crystal, method, remark, result
Re grown pseudomorphically on the clean (100) surface of cubic TaN, r²SCAN+rVV10, "this method missed its lab check on wetting; includes a change of the substrate itself; a form with a torn or sheared substrate is lower; a soft, vacancy-free slab, unlike the real crystal; the slab's layers can slide, which moves energies by 0.2 eV", ΔE_f (ML 3) per atom vs. unstrained bulk metal 0.01 eV
coherent epitaxial Ni film on Pt(110), r²SCAN+rVV10, "this method missed its lab check on wetting; the slab's magnetism may be an artefact; two layers have merged into one denser, buckled layer", ΔE_f (ML 3) per atom vs. unstrained bulk metal -0.05 eV
Ag grown pseudomorphically on the clean (100) surface of cubic TaN, r²SCAN+rVV10, "this method missed its lab check on wetting; a soft, vacancy-free slab, unlike the real crystal; the slab's layers can slide, which moves energies by 0.2 eV", ΔE_f (ML 3) per atom vs. unstrained bulk metal 0.02 eV
coherent epitaxial Au film on Pd(100), r²SCAN+rVV10, this method missed its lab check on wetting; the slab's magnetism may be an artefact, ΔE_f (ML 3) per atom vs. unstrained bulk metal 0.03 eV
pseudomorphic Os on Au(110), DFT (PBEsol), "the same calculation in r2SCAN+rVV10 missed its lab check on wetting; two layers have merged into one denser, buckled layer", ΔE_f (ML 3) per atom vs. unstrained bulk metal 0.59 eV
coherent epitaxial Ti film on Pt(110), RPBE, the same calculation in r2SCAN+rVV10 missed its lab check on wetting; the program warned about an electronic state, "ΔE_f (ML 3) per atom vs. unstrained bulk metal -0.25 eV; energy per atom for the first ML to go subsurface, under the outermost substrate layer -0.81 eV"
pseudomorphic Co on Rh(110), RPBE, "the same calculation in r2SCAN+rVV10 missed its lab check on wetting; two layers have merged into one denser, buckled layer", ΔE_f (ML 3) per atom vs. unstrained bulk metal -0.09 eV
coherent epitaxial Ru film on Ti(0001), r²SCAN+rVV10, this method missed its lab check on wetting; the slab's magnetism may be an artefact, ΔE_f (ML 3) per atom vs. unstrained bulk metal 0.22 eV
coherent epitaxial Pt film on Fe(100), r²SCAN+rVV10, this method missed its lab check on wetting; the program warned about an electronic state, ΔE_f (ML 3) per atom vs. unstrained bulk metal 0.04 eV
V grown pseudomorphically on the clean (100) surface of cubic TaN, rev-vdW-DF2, "the same calculation in r2SCAN+rVV10 missed its lab check on wetting; a layer relaxed to another structure in this method; a soft, vacancy-free slab, unlike the real crystal; the slab's layers can slide, which moves energies by 0.2 eV", ΔE_f (ML 3) per atom vs. unstrained bulk metal -0.11 eV
coherent epitaxial Rh film on Ni(110), rev-vdW-DF2, the same calculation in r2SCAN+rVV10 missed its lab check on wetting; the program warned about an electronic state, ΔE_f (ML 3) per atom vs. unstrained bulk metal 0.31 eV
coherent epitaxial Os film on Ti(0001), RPBE, the same calculation in r2SCAN+rVV10 missed its lab check on wetting; the slab's magnetism may be an artefact, ΔE_f (ML 3) per atom vs. unstrained bulk metal 0.19 eV
Mo grown pseudomorphically on the clean (100) surface of cubic TaN, RPBE, "the same calculation in r2SCAN+rVV10 missed its lab check on wetting; includes a change of the substrate itself; a soft, vacancy-free slab, unlike the real crystal; the slab's layers can slide, which moves energies by 0.2 eV", ΔE_f (ML 3) per atom vs. unstrained bulk metal 0.20 eV
Pt grown pseudomorphically on the clean (100) surface of cubic TaN, DFT (PBEsol), "the same calculation in r2SCAN+rVV10 missed its lab check on wetting; a soft, vacancy-free slab, unlike the real crystal; the slab's layers can slide, which moves energies by 0.2 eV", ΔE_f (ML 3) per atom vs. unstrained bulk metal -0.05 eV
pseudomorphic W on Ag(100), rev-vdW-DF2, the same calculation in r2SCAN+rVV10 missed its lab check on wetting; a layer relaxed to another structure in this method, ΔE_f (ML 3) per atom vs. unstrained bulk metal 0.65 eV
coherent epitaxial Re film on Ti(0001), RPBE, the same calculation in r2SCAN+rVV10 missed its lab check on wetting; the slab's magnetism may be an artefact; a layer relaxed to another structure in this method, ΔE_f (ML 3) per atom vs. unstrained bulk metal 0.31 eV